Calculated properties

the gas-phase protolysis SiHI2CH3 + HI → SiHI3 + CH4 | transition-state theory with Eckart tunneling on ωB97M-V//ωB97X-D3(BJ) (remark: this method missed its lab check on rates) | log10 of the ratio of reaction rate to collision rate at 100 °C in the high-pressure limit -31.2 | log10 of the ratio of reaction rate to collision rate at 200 °C in the high-pressure limit -25.5 | log10 of the ratio of reaction rate to collision rate at 300 °C in the high-pressure limit -21.8 | log10 of the ratio of reaction rate to collision rate at 400 °C in the high-pressure limit -19.1
sapphire (aluminum(III) oxide), S_O center, charge +1, spin 1/2, about C2 symmetry, nucleus: O with 4 Al at 1.83 to 1.98 Å, 2.91 Å from the atom with the most spin, mean of 2 alike | DD-PBE0 on HSE06 geometries (remark: this charge is never the stable one; the sign means little, as η is near 1) | ¹⁷O NQCC 2.43 MHz
SiH3N(CH3)2* → SiH2N(CH3)2* + H*, Co/Si-terminated CoSi(100), 0.6 iPr-dad nm⁻² precoverage, 1.56 nm² cell, iPr-dad: 1,4-diisopropyl-1,4-diazabutadiene | harmonic transition-state theory on r2SCAN+rVV10//rev-vdW-DF2 (remark: the same calculation in rev-vdW-DF2 missed its lab check on clean surfaces' barriers; the slab's lower magnetic state isn't used; may be too fast, as any rise to the separated fragments isn't counted) | log10 of the reactive sticking coefficient at 300 °C, neglecting site blocking by the layer 0.0
subsurface interstitial O under the Ru(0001) surface, the most weakly bound atom of an adsorbed layer of 15.7 O atoms/nm² (9 per cell), with the others left on the surface, most stable site up to 2.15 Å deep | BEEF-vdW on rescaled rev-vdW-DF2 geometries (remark: the same calculation in rev-vdW-DF2 missed its lab check on pure metals) | ΔE relative to on-surface O 2.32 eV